Simulation summary

dhcp palladium in P6₃/mmc, ε_[112̄0] = +1.6%, uniaxial by vdW-DF-cx -> density of electronic states g(E) within roughly 0.2 eV on either side of the Fermi level 2.159 states/eV per atom, mean Fermi velocity ⟨vF⟩ 2.366 10⁵ m/s, strain energy per atom 1.298 meV atom⁻¹, uniaxial stress (+ tensile, − compressive) 1.630 GPa
TaNi₂As₂ in P3̄m1, in the unit cell of HfNi₂As₂ by r2SCAN -> density of electronic states g(E) within roughly 0.2 eV on either side of the Fermi level 0.467 states/eV per atom, isotropically averaged Drude plasma energy 4.156 eV, bare in-plane plasma frequency ωp,ab 4.139 eV, ħω_p,c 4.190 eV, ρ × λ (directional average) 13.49 10⁻¹⁶ Ω m², ρ0λ within the basal plane 14.67 10⁻¹⁶ Ω m²
3R-TaSe2 in R3m, +1.5% shear strain between [1-100] and [11-20] by HSEsol -> density of electronic states g(E) within roughly 0.2 eV on either side of the Fermi level 0.638 states/eV per atom, mean Fermi velocity ⟨vF⟩ 3.343 10⁵ m/s
ordered Hf₀.₅Zr₀.₅Se₁.₅Te₀.₅ in P3m1, biaxially strained by -1% in the (0001) plane by r2SCAN+rVV10 -> density of electronic states g(E) within roughly 0.2 eV on either side of the Fermi level 0.158 states/eV per atom, strain energy per atom 2.249 meV atom⁻¹, average in-plane normal stress (+ tensile, − compressive) -1.286 GPa
W₃GeSi₂ in P4/mmm by TM -> density of electronic states g(E) within roughly 0.2 eV on either side of the Fermi level 0.947 states/eV per atom
ordered In₀.₇₅Ga₀.₂₅Bi in I4̄2m, in the unit cell of In₃GaSb₄ by HSE06 -> density of electronic states g(E) within roughly 0.2 eV on either side of the Fermi level 0.013 states/eV per atom
Ti3Cu in Fm-3m by LAK (remark: doubtful: the cells may be in different spin or electronic states, so their differences needn't come from the stated change) -> density of electronic states g(E) within roughly 0.2 eV on either side of the Fermi level 0.399 states/eV per atom, mean Fermi velocity ⟨vF⟩ 2.135 10⁵ m/s
CaPtSi₂ in P6₃/mmc, in the unit cell of CaNiSi₂ by AM05 -> density of electronic states g(E) within roughly 0.2 eV on either side of the Fermi level 0.392 states/eV per atom
ZrV₂CN₂ in Imm2, in the unit cell of ZrNb₂CN₂ by SOGGA -> density of electronic states g(E) within roughly 0.2 eV on either side of the Fermi level 0.716 states/eV per atom
alpha-Sn in Fd-3m, at 2 GPa by PBEsol -> density of electronic states g(E) within roughly 0.2 eV on either side of the Fermi level 0.050 states/eV per atom
Ti3Pt2Ga in P4/mmm by r2SCAN -> density of electronic states g(E) within roughly 0.2 eV on either side of the Fermi level 0.958 states/eV per atom
Hf₂CuGe in P4/mmm by r2SCAN -> density of electronic states g(E) within roughly 0.2 eV on either side of the Fermi level 0.693 states/eV per atom, mean Fermi velocity ⟨vF⟩ 3.501 10⁵ m/s
PtCu₂Al₃ in Cmmm by LDA -> density of electronic states g(E) within roughly 0.2 eV on either side of the Fermi level 0.260 states/eV per atom
V₃Cu in Cmmm, pressure: 5 GPa by MS-B86bl -> density of electronic states g(E) within roughly 0.2 eV on either side of the Fermi level 0.893 states/eV per atom, mean Fermi velocity ⟨vF⟩ 3.360 10⁵ m/s
Rh₃P₂ in P4̄m2 by BEEF-vdW -> density of electronic states g(E) within roughly 0.2 eV on either side of the Fermi level 0.523 states/eV per atom
RuIrGa₂ in Fm3̄m by PBEsol -> density of electronic states g(E) within roughly 0.2 eV on either side of the Fermi level 0.328 states/eV per atom, mean Fermi velocity ⟨vF⟩ 7.342 10⁵ m/s, isotropic shear modulus μ (Hill approximation) 105.8 GPa, polycrystalline Young's modulus (Hill) 276.9 GPa, elastic tensor component C11 384.2 GPa, elastic tensor component C12 168.2 GPa